The (100) surface of Ge2Si [P2/m] (10.3 Å film, hydrogen-capped) was studied in DFT-PBEsol, where its surface energy referenced to the bulk and molecular H$_2$ equals 0.426 J/m².
Within DFT-HSE06, the (010) surface plane of Pb$_4$SnSe$_2$Te$_3$ [Imm2, orthorhombic] (9.5 Å thick layer) is found to have a calculated smallest direct gap of 1.205 eV.
Within DFT-HSE06, a neutral vacancy on the silicon sublattice (site 4 of 4) in NbW$_3$Si$_8$ [P4/mmm, tetragonal] (48-atom host supercell) is found to have a density of states within about 0.4 eV of the Fermi energy of 0.241 states/eV per atom.
An isolated sheet of Ni$_5$AlSe$_2$ was studied in PBEsol+DMFT, where its largest lasting magnetic moment of any d shell in the paramagnetic regime equals 0.059 μ_B and its largest instantaneous d-shell magnetic moment equals 0.977 μ_B.